Simulation summary

An interstitial B atom in monoclinic hafnia [P2₁/c, monoclinic] (charge +3, C1 symmetry, local vibrational mode: the 2nd highest of 3) was studied in PBEsol at r2SCAN's lattice (remark: its lab check passed, but had no case like this; the structure may be metastable in r2SCAN), where its harmonic vibrational frequency equals 983 cm-1.
An interstitial H atom in triclinic HfZrO₄ (HZO) [P1̄, triclinic] (an ordered alloy) was studied in r2SCAN with HSE06 band edges (remark: a lower state may be missing), where its highest stable charge state equals 1 e and its lower end of the stable charge-state range equals -1 e.
Hf(OiPr)4 adsorbed on TiN(111), with a full layer of NH in the places of the next N (coverage 0.68 per nm², intact) was studied in r2SCAN+rVV10 (remark: not checked against measurements; an idealized termination; counts from the monomer, though the vapour can be largely dimers), where its binding energy to the surface (negative if bound) equals -1.52 eV.
the gas-phase ligand exchange MoF6 + AlH(CH3)2 → MoHF5 + Al(CH3)2F was studied in ωB97X-D3(BJ), where its singlet TS entropy with respect to the isolated reactants (step 1 of 2, 298 K, 1 bar) equals -152.7 J/(mol K) and its ZPE correction to the TS enthalpy relative to the isolated reactants (singlet surface, step 1 of 2) equals 5.6 kJ mol⁻¹.
An Al dopant on a Si site neighboring an interstitial Cu atom in alpha-quartz silicon dioxide [P3₂21, trigonal] (charge +1, spin 1/2, about C1 symmetry, nucleus: Cu with 3 O at 1.86 to 1.99 Å, part of the defect and with the most spin) was studied in r2SCAN on HSE06 geometries (remark: transition-metal guests' couplings missed their lab check; the orbital term is left out, and may be large), where its ⁶³Cu anisotropic HFCC T with A∥ = A_iso + 2T equals -235 MHz.
Within transition-state theory on HSE06-D3(BJ)//r2SCAN+rVV10, the reaction H* + H* → H2(g) (recombinative desorption) at the two atoms of one dimer (Si-H and Si-H) on otherwise clean Si(001)-(2×1) with one Ge substituent in the nearest equivalent top site unbonded to the site (2.36 nm² cell) (remark: r2SCAN+rVV10 missed its lab check on barriers) is found to have a log10[k(400 °C)/s⁻¹] of -4.2, a log10[k(600 °C)/s⁻¹] of -0.1, a log10[k(800 °C)/s⁻¹] of 2.5 and a log10[k(1000 °C)/s⁻¹] of 4.2.
the gas-phase dissociative ionization e⁻ + Si(O)MeCl → SiMeCl + O⁺ + 2 e⁻ was studied in ωB97M-V//ωB97X-D3(BJ) (remark: not checked against measurements), where its 0 K thermochemical threshold energy equals 19.84 eV.
Within GGA-PBEsol, an anatase TiO₂/SiO₂ (100) superlattice (1 and 1 cation planes in turn, stress-free, space group P21/m, the ideal anatase cell's axes) (remark: the same calculation in r2SCAN+rVV10 missed its lab check) is found to have a soft phonon frequency for polarization along a of 415 cm-1, a soft phonon frequency for polarization along b of 407 cm-1, a c-axis soft-mode frequency of 494 cm-1, a fractional soft-mode contribution to ε_ion along a of 0.48, a soft-mode share of the b-axis lattice permittivity of 0.22 and a c-axis soft-mode contribution normalized to the c-axis ionic dielectric constant of 0.75.
Within ωB97M-V/SMD//B3LYP-D4, the aqueous cleavage of the Si-H bond of SiH(GeH3)F-H (a cluster model of SiGe) by OH⁻ (3 further explicit waters, etchant at 1 mol/L, associative path) (remark: this method missed its lab check; the change with temperature is unreliable; rough, as its top isn't a saddle) is found to have a ΔG‡ at 80 °C (maximum rise in G from the reactants or any prior minimum) of 54.0 kJ mol⁻¹ and a log10 of the Eyring rate constant per bond (s⁻¹) at 80 °C and 1 M etchant of 4.9.
missing O atom near the interface of amorphous HfO₂ with amorphous SiO₂ (3.1 Å into the amorphous SiO2 from interface 1, at a site bonded to 2 Si) was studied in HSE (remark: one site in one model; a metastable level; this method missed its lab check; includes rebonding), where its configuration-coordinate difference ΔQ between the +1 and 0 charge states equals 20.3 amu^½ Å.
one Sb atom on a free-standing 1H-MoSe₂ sheet with an isolated Mo vacancy was studied in RPBE on r2SCAN+rVV10 geometries (remark: not checked against measurements; the top is a crossing of two electronic states; a trap on the path costs more to leave; assumes that the spin changes freely; leaving the opening costs more), where its permeation barrier across the sheet, referenced to the landing site equals 1.21 eV.
Within DD-PBE0 on HSE06 geometries, Mg on Si's site next to a vacancy of C in 4H-SiC [P63mc] (4H polytype, charge +1, spin 1/2, on the hexagonal site of Si and the quasi-cubic site of C, about C1 symmetry, nucleus: C with 3 Si at 1.82 to 1.84 Å and 1 Mg at 2.09 Å, 3.39 Å from the atom with the most spin) is found to have a ¹³C Fermi contact term a of 9.60 MHz, an anisotropic ¹³C HFC A_aniso (A∥ = A_iso + 2A_aniso) of 6.91 MHz and a N↑ − N↓ in the atom's Voronoi cell of 0.068 electrons.
Within r2SCAN+rVV10, one Ne atom in sp²-bonded amorphous BN (at one cell's bottleneck, in a ring of 7 B and 7 N atoms, centred 1.63 Å from the nearest atom of the undisturbed glass, closest contact Ne to N 2.33 Å) (remark: the glass is a bond-switching model; bonds of the glass change) is found to have a jump length across the barrier of 5.1 Å, a maximum net host-atom displacement Δr_max for the jump of 0.2 Å, a single-hop migration barrier from the shallower site (coarser settings) of 0.66 eV and a migration energy Em for that individual jump from its deeper side, computed with coarser settings of 1.70 eV.
the gas-phase dissociative ionization e⁻ + Cu(nacnac)(CO) → Cu(CO)⁺ + nacnac + 2 e⁻ (nacnac: N,N'-dimethyl-2,4-pentanediiminato) was studied in B2GP-PLYP-D3(BJ)//ωB97X-D3(BJ) (remark: not checked against measurements; spin-contaminated), where its 0 K thermochemical threshold energy equals 11.52 eV.
Within scalar-relativistic r2SCAN, an isolated pair of neutral O and Ti atoms (lowest electronic state found, the interaction energy over the bare nuclei's repulsion) (remark: not checked against measurements) is found to have an interatomic screening function at 0.125 Å separation of 0.438, an interatomic screening function at 0.15 Å separation of 0.385, an interatomic screening function at 0.2 Å separation of 0.297, an interatomic screening function at 0.25 Å separation of 0.231, an interatomic screening function at 0.3 Å separation of 0.184 and an interatomic screening function at 0.35 Å separation of 0.150.
the reaction CH2CCHCHCHCHCHCH* → CHCHCHCHCHCHCCH* + H* on Al-terminated θ-CuAl2(001) was studied in rev-vdW-DF2 (remark: this method missed its lab check), where its activation energy (Ea) relative to the adsorbed reactant state equals 1.78 eV.